Calculated properties

crystal  symmetry  system  method  remark  m_loc(Re), q = +1, PAW-sphere projection [μ_B]
alpha-gallium(III) oxide  No. 167  Re on the Ga site (Re_Ga)  DFT-r2SCAN  the spin is unsure  2.50